DFT results

Calculations on rhombohedral vanadium iridium carbide (V2IrC) (R3m, no. 160) with r2SCAN meta-GGA yield a real part of the dielectric constant at a wavelength of 633 nm of -6.1 and an imaginary part of the dielectric function at 633 nm of 40. Calculations on monoclinic SbTe5 (P2/m, no. 10) with r2SCAN+rVV10 yield a real part of the dielectric constant at a wavelength of 633 nm of -28 and an imaginary part of the dielectric function at 633 nm of 24. With r2SCAN meta-GGA, we obtain for CoRhGaAl (F-43m) a real part of the dielectric constant at a wavelength of 633 nm of -3.5 and an imaginary part of the dielectric function at 633 nm of 18. With r2SCAN meta-GGA, we obtain for orthorhombic Ti-Pd-Pt compound Ti2PdPt3 (Cmmm, no. 65) a real part of the dielectric constant at a wavelength of 633 nm of 6.9 and an imaginary part of the dielectric function at 633 nm of 28. Calculations on LaMg11Zn (C2/m) with r2SCAN meta-GGA yield a real part of the dielectric constant at a wavelength of 633 nm of -23 and an imaginary part of the dielectric function at 633 nm of 20. Calculations on tetragonal Pt-Ta-Ga compound Pt2TaGa (P4/mmm, no. 123) with r2SCAN meta-GGA yield a real part of the dielectric constant at a wavelength of 633 nm of -3.8 and an imaginary part of the dielectric function at 633 nm of 17. Calculations on orthorhombic yttrium aluminum germanide (Y2Al3Ge) (Pmm2, no. 25) with r2SCAN meta-GGA yield a real part of the dielectric constant at a wavelength of 633 nm of -3.3 and an imaginary part of the dielectric function at 633 nm of 24. With r2SCAN meta-GGA, we obtain for Sr3MgAl8 (R3m) a real part of the dielectric constant at a wavelength of 633 nm of -9.1 and an imaginary part of the dielectric function at 633 nm of 19. Calculations on monoclinic yttrium gallium sulfide (Y5GaS5) (C2/m, no. 12) with r2SCAN meta-GGA yield a real part of the dielectric constant at a wavelength of 633 nm of 4.2 and an imaginary part of the dielectric function at 633 nm of 4.7. Calculations on orthorhombic Zr-Ag-Zn compound Zr6AgZn5 (Immm, no. 71) with r2SCAN meta-GGA yield a real part of the dielectric constant at a wavelength of 633 nm of 4.1 and an imaginary part of the dielectric function at 633 nm of 25. Calculations on rhombohedral Cr2GeC (R-3m, no. 166) with r2SCAN meta-GGA yield a real part of the dielectric constant at a wavelength of 633 nm of 1.4 and an imaginary part of the dielectric function at 633 nm of 26. With r2SCAN meta-GGA, we obtain for tetragonal thallium copper sulfide (TlCu4S3) (P4/mmm, no. 123) a real part of the dielectric constant at a wavelength of 633 nm of 9.1 and an imaginary part of the dielectric function at 633 nm of 2.8. Calculations on orthorhombic Mg-Ag-Sn compound Mg5Ag6Sn (Cmmm, no. 65) with r2SCAN meta-GGA yield a real part of the dielectric constant at a wavelength of 633 nm of -14 and an imaginary part of the dielectric function at 633 nm of 22. Calculations on Pd2NiAl (I4/mmm) with r2SCAN meta-GGA yield a real part of the dielectric constant at a wavelength of 633 nm of -5.9 and an imaginary part of the dielectric function at 633 nm of 20. With r2SCAN meta-GGA, we obtain for hexagonal Sc-Zr-Au-Ga compound ScZrAu2Ga2 (P-6m2, no. 187) a real part of the dielectric constant at a wavelength of 633 nm of 4.5 and an imaginary part of the dielectric function at 633 nm of 20. With r2SCAN meta-GGA, we obtain for ZrMn3B2 (P6/mmm) a real part of the dielectric constant at a wavelength of 633 nm of 3.3 and an imaginary part of the dielectric function at 633 nm of 21.